Computed values

According to r2SCAN + T-matrix and Boltzmann transport, oxygen on a lattice site in diamond-cubic germanium (charge state -2, off-site O (interstitial–vacancy-like), free-carrier scattering neglected, defect concentration 1×10²⁰ cm⁻³) (remark: this method missed its lab check on dopants that give free carriers; rough, as its electronic state depends on the k-points; rough, as an atom is too loosely held to be harmonic; sensitive to a small gap between the defect's levels) has a mean phonon-defect scattering rate at 0.5 THz (mass perturbation only) of 0.0065 ns⁻¹, a mean phonon-defect scattering rate at 1 THz (mass perturbation only) of 0.11 ns⁻¹, a mean phonon-defect scattering rate at 1.5 THz (mass perturbation only) of 0.61 ns⁻¹, a mean phonon-defect scattering rate at 2 THz (mass perturbation only) of 3.6 ns⁻¹, a mean phonon-defect scattering rate at 3 THz (mass perturbation only) of 23 ns⁻¹ and a mean phonon-defect scattering rate at 4 THz (mass perturbation only) of 32 ns⁻¹.

According to PBEsol (partly with r2SCAN force constants) + T-matrix and Boltzmann transport, Cd on Al's site in alpha-Al2O3 (R-3c) (charge -1, no free-carrier scattering, 1e20 defects/cm³) (remark: the same calculation in r2SCAN missed its lab check on dopants that give free carriers) has a mean phonon-defect scattering rate at 2 THz (mass perturbation only) of 1.1 ns⁻¹, a mean phonon-defect scattering rate at 3 THz (mass perturbation only) of 9.8 ns⁻¹, a mean phonon-defect scattering rate at 4 THz (mass perturbation only) of 89 ns⁻¹, a mean phonon-defect scattering rate at 6 THz (mass perturbation only) of 130 ns⁻¹, a mean phonon-defect scattering rate at 8 THz (mass perturbation only) of 73 ns⁻¹ and a mean phonon-defect scattering rate at 12 THz (mass perturbation only) of 38 ns⁻¹.

According to HSE06 (partly with r2SCAN force constants) + T-matrix and Boltzmann transport, Zr on Si's site in 4H-SiC (P63mc) (4H polytype, quasi-cubic (k) Si site, neutral, 1e20 defects/cm³) (remark: the same calculation in r2SCAN missed its lab check; from a small supercell, whose images affect the defect strongly) has a mean phonon-defect scattering rate at 2 THz (mass perturbation only) of 0.43 ns⁻¹, a mean phonon-defect scattering rate at 3 THz (mass perturbation only) of 2.9 ns⁻¹, a mean phonon-defect scattering rate at 4 THz (mass perturbation only) of 15 ns⁻¹, a mean phonon-defect scattering rate at 6 THz (mass perturbation only) of 280 ns⁻¹, a mean phonon-defect scattering rate at 8 THz (mass perturbation only) of 95 ns⁻¹ and a mean phonon-defect scattering rate at 12 THz (mass perturbation only) of 59 ns⁻¹.

According to HSE06 (partly with r2SCAN force constants) + T-matrix and Boltzmann transport, calcium on the gallium site in ZnInGaO4 (IGZO) (R3m, No. 160) (modeled as ordered, q = -1 defects at 1E20/cm³, no phonon scattering by electrons or holes) (remark: the same calculation in r2SCAN missed its lab check on dopants that give free carriers; the real, disordered material conducts heat much less well) has a mean phonon-defect scattering rate at 0.5 THz (mass perturbation only) of 0.00095 ns⁻¹, a mean phonon-defect scattering rate at 1 THz (mass perturbation only) of 0.015 ns⁻¹, a mean phonon-defect scattering rate at 1.5 THz (mass perturbation only) of 0.074 ns⁻¹, a mean phonon-defect scattering rate at 2 THz (mass perturbation only) of 0.21 ns⁻¹, a mean phonon-defect scattering rate at 3 THz (mass perturbation only) of 0.33 ns⁻¹ and a mean phonon-defect scattering rate at 4 THz (mass perturbation only) of 1.8 ns⁻¹.

According to HSE06 (partly with r2SCAN force constants) + T-matrix and Boltzmann transport, zirconium on a lattice site in diamond cubic elemental silicon (Fd-3m, No. 227) (charge state 0, optimized geometry with off-center Zr, 1E20 defects/cc) (remark: the same calculation in r2SCAN missed its lab check; from a small supercell, whose images affect the defect strongly) has a mean phonon-defect scattering rate at 1 THz (mass perturbation only) of 0.15 ns⁻¹, a mean phonon-defect scattering rate at 1.5 THz (mass perturbation only) of 0.93 ns⁻¹, a mean phonon-defect scattering rate at 2 THz (mass perturbation only) of 4.3 ns⁻¹, a mean phonon-defect scattering rate at 3 THz (mass perturbation only) of 120 ns⁻¹, a mean phonon-defect scattering rate at 4 THz (mass perturbation only) of 93 ns⁻¹ and a mean phonon-defect scattering rate at 6 THz (mass perturbation only) of 50 ns⁻¹.

At the PBEsol (partly with r2SCAN force constants) + T-matrix and Boltzmann transport level, zinc on the gallium site in beta-gallium sesquioxide (Ga tetrahedral site, q = -1, defect density 1e20 cm⁻³, without phonon–carrier scattering) (remark: the same calculation in r2SCAN missed its lab check on dopants that give free carriers) shows a mean phonon-defect scattering rate at 1.5 THz (mass perturbation only) of 0.0019 ns⁻¹, a mean phonon-defect scattering rate at 2 THz (mass perturbation only) of 0.0081 ns⁻¹, a mean phonon-defect scattering rate at 3 THz (mass perturbation only) of 0.064 ns⁻¹, a mean phonon-defect scattering rate at 4 THz (mass perturbation only) of 0.35 ns⁻¹ and a mean phonon-defect scattering rate at 6 THz (mass perturbation only) of 0.38 ns⁻¹.

According to HSE06 (partly with r2SCAN force constants) + T-matrix and Boltzmann transport, niobium on the indium site in zinc blende indium monophosphide (F-43m, No. 216) (neutral charge state, spin moment 2 μB, defect density 1×10²⁰ cm⁻³) (remark: the same calculation in r2SCAN missed its lab check; leaves out scattering by the defect's spin or reorientation; from a small supercell, whose images affect the defect strongly) has a mean phonon-defect scattering rate at 0.5 THz (mass perturbation only) of 0.0017 ns⁻¹, a mean phonon-defect scattering rate at 1 THz (mass perturbation only) of 0.035 ns⁻¹, a mean phonon-defect scattering rate at 1.5 THz (mass perturbation only) of 0.32 ns⁻¹, a mean phonon-defect scattering rate at 2 THz (mass perturbation only) of 2.6 ns⁻¹ and a mean phonon-defect scattering rate at 3 THz (mass perturbation only) of 8.3 ns⁻¹.

At the r2SCAN + T-matrix and Boltzmann transport level, phosphorus on the magnesium site in periclase (magnesium monoxide) (1E20 defects/cc, defect charge +3, free-carrier scattering off) (remark: this method missed its lab check on dopants that give free carriers) shows a mean phonon-defect scattering rate at 2 THz (mass perturbation only) of 0.0070 ns⁻¹, a mean phonon-defect scattering rate at 3 THz (mass perturbation only) of 0.040 ns⁻¹, a mean phonon-defect scattering rate at 4 THz (mass perturbation only) of 0.15 ns⁻¹, a mean phonon-defect scattering rate at 6 THz (mass perturbation only) of 1.4 ns⁻¹, a mean phonon-defect scattering rate at 8 THz (mass perturbation only) of 15 ns⁻¹ and a mean phonon-defect scattering rate at 12 THz (mass perturbation only) of 4.8 ns⁻¹.

According to PBEsol (partly with r2SCAN force constants) + T-matrix and Boltzmann transport, palladium on a lattice site in C (carbon) (Fd-3m, No. 227) (defect density 1e20 cm-3, -1 charge state, 3 unpaired spins, electron-phonon scattering not included) (remark: the same calculation in r2SCAN missed its lab check on dopants that give free carriers; leaves out scattering by the defect's spin or reorientation; from a small supercell, whose images affect the defect strongly) has a mean phonon-defect scattering rate at 4 THz (mass perturbation only) of 4.8 ns⁻¹, a mean phonon-defect scattering rate at 6 THz (mass perturbation only) of 74 ns⁻¹, a mean phonon-defect scattering rate at 8 THz (mass perturbation only) of 850 ns⁻¹, a mean phonon-defect scattering rate at 12 THz (mass perturbation only) of 110 ns⁻¹, a mean phonon-defect scattering rate at 16 THz (mass perturbation only) of 61 ns⁻¹ and a mean phonon-defect scattering rate at 24 THz (mass perturbation only) of 80 ns⁻¹.

At the PBEsol (partly with r2SCAN force constants) + T-matrix and Boltzmann transport level, Co on Al's site in zinc-blende AlAs (F-43m) (charge -1, 3 unpaired electrons, no free-carrier scattering, 1e20 defects/cm³) (remark: the same calculation in r2SCAN missed its lab check on dopants that give free carriers; leaves out scattering by the defect's spin or reorientation) shows a mean phonon-defect scattering rate at 0.5 THz (mass perturbation only) of 0.0037 ns⁻¹, a mean phonon-defect scattering rate at 1 THz (mass perturbation only) of 0.074 ns⁻¹, a mean phonon-defect scattering rate at 1.5 THz (mass perturbation only) of 0.59 ns⁻¹, a mean phonon-defect scattering rate at 2 THz (mass perturbation only) of 4.9 ns⁻¹, a mean phonon-defect scattering rate at 3 THz (mass perturbation only) of 11 ns⁻¹ and a mean phonon-defect scattering rate at 4 THz (mass perturbation only) of 8.1 ns⁻¹.

At the HSE06 (partly with r2SCAN force constants) + T-matrix and Boltzmann transport level, Zr on B's site in zinc-blende BP (F-43m) (charge +1, Zr relaxed off the site, no free-carrier scattering, 1e20 defects/cm³) (remark: the same calculation in r2SCAN missed its lab check on dopants that give free carriers; from a small supercell, whose images affect the defect strongly) shows a mean phonon-defect scattering rate at 1.5 THz (mass perturbation only) of 0.26 ns⁻¹, a mean phonon-defect scattering rate at 2 THz (mass perturbation only) of 0.95 ns⁻¹, a mean phonon-defect scattering rate at 3 THz (mass perturbation only) of 7.8 ns⁻¹, a mean phonon-defect scattering rate at 4 THz (mass perturbation only) of 62 ns⁻¹, a mean phonon-defect scattering rate at 6 THz (mass perturbation only) of 200 ns⁻¹ and a mean phonon-defect scattering rate at 8 THz (mass perturbation only) of 81 ns⁻¹.

According to PBEsol (partly with r2SCAN force constants) + T-matrix and Boltzmann transport, barium on the gallium site in wurtzite gallium mononitride (1E20 defects/cc, defect charge -1, free-carrier scattering off) (remark: the same calculation in r2SCAN missed its lab check on dopants that give free carriers; from a small supercell, whose images affect the defect strongly) has a mean phonon-defect scattering rate at 1 THz (mass perturbation only) of 0.050 ns⁻¹, a mean phonon-defect scattering rate at 1.5 THz (mass perturbation only) of 0.29 ns⁻¹, a mean phonon-defect scattering rate at 2 THz (mass perturbation only) of 1.2 ns⁻¹, a mean phonon-defect scattering rate at 3 THz (mass perturbation only) of 15 ns⁻¹, a mean phonon-defect scattering rate at 4 THz (mass perturbation only) of 64 ns⁻¹ and a mean phonon-defect scattering rate at 6 THz (mass perturbation only) of 24 ns⁻¹.